## MgHg2Zn2Te5 (space group R3m), R3m order with 21% unlike pairs
hybrid DFT (HSE06) results
remark: doubtful: it includes the strain energy of another functional's geometry
energy measured from that of the R3m ordering with an unlike-pair fraction of 43%: -0.294 meV/atom